According to r2SCAN, a nearest-neighbor Si_Ga–Mn_Ga pair in wurtzite GaN (charge +1, Cs symmetry, local vibrational mode: the 3rd highest of 8) (remark: may lie within the host's longitudinal optical band) has an isotope shift of the harmonic wavenumber (³⁰Si in place of ²⁸Si at the defect's Si) of -3.9 cm-1.